Q: What does r²SCAN on HSE06 geometries give for a vacancy of O next to a vacancy of O in wurtzite ZnO (P63mc) (charge +1, spin 1/2, about C1 symmetry, nucleus: Zn with 3 O at 1.93 Å, 3.3 Å from the atom with the most spin) (remark: this charge is never the stable one; the isotropic part lacks core polarization)?
A: The a_iso(⁶⁷Zn) is 65.0 MHz and the ⁶⁷Zn anisotropic hyperfine constant b (A∥ = a + 2b) is 5.62 MHz.

Task: estimate the hybrid DFT (HSE06) result for the silicon–zinc complex (Si_Ga–Zn_Ga) in indium gallium zinc oxide (P2/m) (Ga and Zn ordered in rows, charge +1, spin 1/2, about C1 symmetry, nucleus: Zn with 4 O at 1.94 to 1.99 Å, 2.5 Å from the atom with the most spin) (remark: the isotropic part lacks core polarization).
Answer: a_iso(⁶⁷Zn) -20.1 MHz and ⁶⁷Zn anisotropic hyperfine constant b (A∥ = a + 2b) 2.38 MHz